Calculated properties

CH6N4O4 (P21/c), at 2 GPa by HSE06+D3 -> longest O–X distance (X = first-shell neighbor) 1.254 angstrom, change in cell volume -7.328 %
La2AlLuO6 (Pm), +1% uniaxial strain along [001] by DFT (PBEsol) -> longest O–X distance (X = first-shell neighbor) 2.457 angstrom, ⟨ε_⊥⟩ -0.314 %
orthorhombic Ti3InO (Cmcm, orthorhombic), pressure: 3 GPa by DFT (r2SCAN) -> longest O–X distance (X = first-shell neighbor) 2.200 angstrom, change in cell volume -2.055 %
Ca2Nb2O7 (C2/m), -2% biaxial strain in the (001) plane by DFT (r2SCAN) -> longest O–X distance (X = first-shell neighbor) 1.924 angstrom, perpendicular strain ε_⊥ along the (001) normal 2.519 %
monoclinic PbHfSiO5 (C2/c, monoclinic), -0.75% biaxial strain parallel to (100) by DFT (r2SCAN) -> longest O–X distance (X = first-shell neighbor) 1.984 angstrom, perpendicular strain ε_⊥ along the (100) normal 0.321 %
monoclinic LiH3O2 (C2/m, monoclinic), +1.5% biaxial strain parallel to (001) by HSE06+D3 -> longest O–X distance (X = first-shell neighbor) 1.002 angstrom, perpendicular strain ε_⊥ along the (001) normal -1.552 %
ZrTiO4 (P2/c), -2% biaxial strain in the (010) plane by DFT (r2SCAN) -> longest O–X distance (X = first-shell neighbor) 1.934 angstrom, perpendicular strain ε_⊥ along the (010) normal 2.357 %
monoclinic MnO (Cm, monoclinic), pressure: 4 GPa by DFT (r2SCAN) -> longest O–X distance (X = first-shell neighbor) 2.016 angstrom, change in cell volume -3.300 %
orthorhombic AlAsO4 (C222_1, orthorhombic), -2% biaxial strain parallel to (001) by hybrid DFT (HSE06) -> longest O–X distance (X = first-shell neighbor) 1.746 angstrom
C4H10N2O4 (Pccn), +1% biaxial strain in the (010) plane by r2SCAN+D3(BJ) -> longest O–X distance (X = first-shell neighbor) 1.266 angstrom, perpendicular strain ε_⊥ along the (010) normal -0.789 %
monoclinic H2V2O5 (C2/m, monoclinic), +2.4% biaxial strain parallel to (001) by DFT (r2SCAN) -> longest O–X distance (X = first-shell neighbor) 1.788 angstrom, perpendicular strain ε_⊥ along the (001) normal 0.762 %
monoclinic CuNCO (Cm, monoclinic), +1.2% strain applied along the [010] axis by DFT (r2SCAN) -> longest O–X distance (X = first-shell neighbor) 1.196 angstrom
monoclinic Sn3O4 (P2_1/c, monoclinic), +1.5% strain applied along the [001] axis by r2SCAN+rVV10 -> longest O–X distance (X = first-shell neighbor) 2.118 angstrom, ⟨ε_⊥⟩ -0.608 %
orthorhombic SiO2 (P2_12_12_1, orthorhombic), +0.5% biaxial strain parallel to (001) by DFT (PBEsol) -> longest O–X distance (X = first-shell neighbor) 1.620 angstrom, perpendicular strain ε_⊥ along the (001) normal 0.067 %
CaIrO3-type Fe2O3, +1.2% biaxial strain parallel to (010) by DFT (r2SCAN) -> longest O–X distance (X = first-shell neighbor) 2.058 angstrom, perpendicular strain ε_⊥ along the (010) normal -0.844 %
Gd2S3-type Y2O3, -0.8% biaxial strain parallel to (001) by DFT (r2SCAN) -> longest O–X distance (X = first-shell neighbor) 2.714 angstrom, perpendicular strain ε_⊥ along the (001) normal 0.819 %